Calculated properties

At the transition-state theory on r²SCAN+rVV10 level, one Bi adatom at the triangular-microfaceted B step of the Al(111) surface (remark: this method missed its lab check on barriers) shows a terrace hopping rate per path at 25 °C of 3e+09 s⁻¹, a terrace hopping rate per path at 100 °C of 1e+10 s⁻¹ and a terrace hopping rate per path at 250 °C of 4.2e+10 s⁻¹. According to transition-state theory on r²SCAN+rVV10, one Rh adatom at the triangular-microfaceted B step of the Zn(0001) surface (remark: this method missed its lab check on barriers; probably depends on the cell's size; the prefactor is assumed, and may be tenfold off) has a terrace hopping rate per path at 25 °C of 2.6e-06 s⁻¹, a terrace hopping rate per path at 100 °C of 0.016 s⁻¹, a terrace hopping rate per path at 250 °C of 370 s⁻¹ and a terrace hopping rate per path at 400 °C of 100000 s⁻¹. According to transition-state theory on r²SCAN+rVV10 with PBEsol's prefactor, a lone Ag adatom at a square-microfaceted A step on Ru(0001) (remark: this method missed its lab check on barriers; the slab's magnetism may be an artefact; only a scale, as the barrier is under 3 kT) has a terrace hopping rate per path at 25 °C of 6.4e+10 s⁻¹, a terrace hopping rate per path at 100 °C of 1.1e+11 s⁻¹, a terrace hopping rate per path at 250 °C of 2.2e+11 s⁻¹ and a terrace hopping rate per path at 400 °C of 3.2e+11 s⁻¹. At the transition-state theory on RPBE with PBEsol's prefactor level, a single Ag adatom at a close-packed step of V(110) (remark: the same calculation in r2SCAN+rVV10 missed its lab check on barriers; only a scale, as the barrier is under 3 kT) shows a terrace hopping rate per path at 400 °C of 6.3e+10 s⁻¹. According to transition-state theory on PBEsol with r²SCAN+rVV10's prefactor, one Cu adatom at the triangular-microfaceted B step of the Ag(111) surface (remark: the same calculation in r2SCAN+rVV10 missed its lab check on barriers; only a scale, as the barrier is under 3 kT) has a terrace hopping rate per path at 100 °C of 1.3e+11 s⁻¹, a terrace hopping rate per path at 250 °C of 2.9e+11 s⁻¹ and a terrace hopping rate per path at 400 °C of 4.5e+11 s⁻¹. At the transition-state theory on r²SCAN+rVV10 with PBEsol's prefactor level, a single Ir adatom at an A step (with a square microfacet) of Pt(111) (remark: this method missed its lab check on barriers; functionals disagree on its spin; the slab's magnetism may be an artefact) shows a terrace hopping rate per path at 25 °C of 5.4e+07 s⁻¹, a terrace hopping rate per path at 100 °C of 4.9e+08 s⁻¹, a terrace hopping rate per path at 250 °C of 6e+09 s⁻¹ and a terrace hopping rate per path at 400 °C of 2.4e+10 s⁻¹. According to transition-state theory on PBEsol, a lone Fe adatom at a square-microfaceted A step on Pd(111) (remark: the same calculation in r2SCAN+rVV10 missed its lab check on barriers; the adatom is metastable, as it's lower once it enters or rearranges the surface; only a scale, as the barrier is under 3 kT) has a terrace hopping rate per path at 400 °C of 2.9e+11 s⁻¹. At the transition-state theory on PBEsol with r²SCAN+rVV10's prefactor level, one Ag adatom at the triangular-microfaceted B step of the Os(0001) surface (remark: the same calculation in r2SCAN+rVV10 missed its lab check on barriers) shows a terrace hopping rate per path at 25 °C of 2.8e+10 s⁻¹ and a terrace hopping rate per path at 100 °C of 5.9e+10 s⁻¹.